Simulation summary

PBEsol + SOC run on PtSbSe [P213, #198] finished: unscreened plasma frequency = 3.3 eV, root mean square electron velocity on the Fermi surface = 0.44 ×10⁶ m/s, sum of the spin-up and spin-down DOS at the Fermi energy = 0.45 per eV per atom, electron–phonon coupling constant λ = 0.49, transport electron-phonon coupling constant = 0.47, phonon energy ħω where cumulative λtr(ω) reaches λtr/2 = 10 meV
r²SCAN run on PtTe [R-3m, #166] finished: a-axis plasma energy = 6.4 eV, ħω_p,c = 4.6 eV
r²SCAN run on YRh2 [Fd-3m] finished: unscreened plasma frequency = 3.7 eV, root mean square electron velocity on the Fermi surface = 0.45 ×10⁶ m/s, sum of the spin-up and spin-down DOS at the Fermi energy = 0.47 per eV per atom, electron–phonon coupling constant λ = 0.29, transport electron-phonon coupling constant = 0.30, phonon energy ħω where cumulative λtr(ω) reaches λtr/2 = 16 meV
r²SCAN run on SrCu2Ga [R-3m] finished: unscreened plasma frequency = 5.8 eV, root mean square electron velocity on the Fermi surface = 0.75 ×10⁶ m/s, sum of the spin-up and spin-down DOS at the Fermi energy = 0.48 per eV per atom, electron–phonon coupling constant λ = 0.45, transport electron-phonon coupling constant = 0.47, phonon energy ħω where cumulative λtr(ω) reaches λtr/2 = 9.1 meV
r²SCAN run on Cu3Au-type TiPt3 finished: unscreened plasma frequency = 2.6 eV, root mean square electron velocity on the Fermi surface = 0.38 ×10⁶ m/s, sum of the spin-up and spin-down DOS at the Fermi energy = 0.26 per eV per atom, electron–phonon coupling constant λ = 0.10, transport electron-phonon coupling constant = 0.09, phonon energy ħω where cumulative λtr(ω) reaches λtr/2 = 14 meV
r²SCAN run on Hf2S (dihafnium sulfide) [P63/mmc, #194] finished: a-axis plasma energy = 3.0 eV, ħω_p,c = 3.0 eV
r²SCAN run on Zr3O [P6322, #182] finished: unscreened plasma frequency = 2.4 eV, root mean square electron velocity on the Fermi surface = 0.22 ×10⁶ m/s, electron–phonon coupling-weighted log-average phonon energy ħω_log = 17 meV, coupling-weighted RMS phonon energy = 23 meV, λ⟨ω²⟩ = 400 meV², λ-weighted median phonon energy = 18 meV
PBEsol run on Zr3As [P42/n] finished: unscreened plasma frequency = 1.6 eV, root mean square electron velocity on the Fermi surface = 0.15 ×10⁶ m/s, electron–phonon coupling-weighted log-average phonon energy ħω_log = 16 meV, coupling-weighted RMS phonon energy = 18 meV, λ⟨ω²⟩ = 150 meV², λ-weighted median phonon energy = 16 meV
PBEsol + SOC run on SnP [I4mm] finished: unscreened plasma frequency = 7.5 eV, root mean square electron velocity on the Fermi surface = 1.34 ×10⁶ m/s, sum of the spin-up and spin-down DOS at the Fermi energy = 0.26 per eV per atom, electron–phonon coupling constant λ = 0.36, transport electron-phonon coupling constant = 0.39, phonon energy ħω where cumulative λtr(ω) reaches λtr/2 = 26 meV
r²SCAN run on ScTe4 [P4/mcc, #124] finished: a-axis plasma energy = 3.6 eV, ħω_p,c = 0.67 eV
PBEsol + SOC run on Sn4As3 [R-3m] finished: a-axis plasma energy = 6.0 eV, ħω_p,c = 4.0 eV
r²SCAN run on B2 TiRu finished: unscreened plasma frequency = 4.7 eV, root mean square electron velocity on the Fermi surface = 0.74 ×10⁶ m/s, sum of the spin-up and spin-down DOS at the Fermi energy = 0.23 per eV per atom, electron–phonon coupling constant λ = 0.13, transport electron-phonon coupling constant = 0.12, phonon energy ħω where cumulative λtr(ω) reaches λtr/2 = 27 meV
r²SCAN run on famatinite-type Cu3SbSe4 finished: unscreened plasma frequency = 1.8 eV, root mean square electron velocity on the Fermi surface = 0.34 ×10⁶ m/s, electron–phonon coupling-weighted log-average phonon energy ħω_log = 11 meV, coupling-weighted RMS phonon energy = 14 meV, λ⟨ω²⟩ = 42 meV², λ-weighted median phonon energy = 9.4 meV
r²SCAN run on Rh5Ga6 [Immm, #71] finished: a-axis plasma energy = 5.5 eV, b-axis plasma energy = 3.3 eV, ħω_p,c = 3.6 eV
PBEsol run on TiMnCo2Ir2Ga2 [P-4m2, #115] finished: spin-resolved plasma frequency (majority channel) = 2.2 eV, majority-spin DOS at EF = 0.17 per eV per atom, majority-spin electron–phonon coupling constant λ = 0.21, spin-resolved λtr for the majority channel = 0.21, Drude plasma energy ħω_p in the minority-spin channel = 0.60 eV, density of states at the Fermi energy in the minority spin channel = 0.016 per eV per atom
r²SCAN run on Ti4CO [I41md, #109] finished: unscreened plasma frequency = 2.7 eV, root mean square electron velocity on the Fermi surface = 0.31 ×10⁶ m/s, sum of the spin-up and spin-down DOS at the Fermi energy = 0.38 per eV per atom, electron–phonon coupling constant λ = 0.26, transport electron-phonon coupling constant = 0.29, phonon energy ħω where cumulative λtr(ω) reaches λtr/2 = 31 meV
r²SCAN run on Ni2Si (dinickel silicide) [P-62m, #189] finished: a-axis plasma energy = 3.6 eV, ħω_p,c = 4.8 eV; vs measured: Ni2Si (Pnma): plasma energy 2.4 eV (optical)
r²SCAN run on MoP2 (molybdenum diphosphide) [Cmc21, #36] finished: unscreened plasma frequency = 2.1 eV, root mean square electron velocity on the Fermi surface = 0.38 ×10⁶ m/s, sum of the spin-up and spin-down DOS at the Fermi energy = 0.17 per eV per atom, electron–phonon coupling constant λ = 0.18, transport electron-phonon coupling constant = 0.17, phonon energy ħω where cumulative λtr(ω) reaches λtr/2 = 33 meV
r²SCAN run on tetragonal tungsten disilicide [I4/mmm, #139] finished: unscreened plasma frequency = 2.7 eV, root mean square electron velocity on the Fermi surface = 0.77 ×10⁶ m/s, sum of the spin-up and spin-down DOS at the Fermi energy = 0.06 per eV per atom, electron–phonon coupling constant λ = 0.08, transport electron-phonon coupling constant = 0.07, phonon energy ħω where cumulative λtr(ω) reaches λtr/2 = 32 meV; vs measured: plasma energy 1.7 eV (in the basal plane, optical)
PBEsol run on Zr2S [Pnnm, #58] finished: a-axis plasma energy = 1.5 eV, b-axis plasma energy = 1.7 eV, ħω_p,c = 2.4 eV
r²SCAN run on TbGa3 [P63/mmc] finished: a-axis plasma energy = 3.5 eV, ħω_p,c = 6.2 eV
PBEsol + SOC run on BaAu2 [P6/mmm, #191] finished: unscreened plasma frequency = 4.2 eV, root mean square electron velocity on the Fermi surface = 0.73 ×10⁶ m/s, sum of the spin-up and spin-down DOS at the Fermi energy = 0.34 per eV per atom, electron–phonon coupling constant λ = 0.30, transport electron-phonon coupling constant = 0.29, phonon energy ħω where cumulative λtr(ω) reaches λtr/2 = 5.8 meV
r²SCAN run on beta-molybdenum digermanide [I4/mmm, #139] finished: a-axis plasma energy = 2.0 eV, ħω_p,c = 2.5 eV
PBEsol + SOC run on Sr3Ir4Ga4 [I-43m, #217] finished: unscreened plasma frequency = 2.1 eV, root mean square electron velocity on the Fermi surface = 0.23 ×10⁶ m/s, electron–phonon coupling-weighted log-average phonon energy ħω_log = 12 meV, coupling-weighted RMS phonon energy = 14 meV, λ⟨ω²⟩ = 110 meV², λ-weighted median phonon energy = 13 meV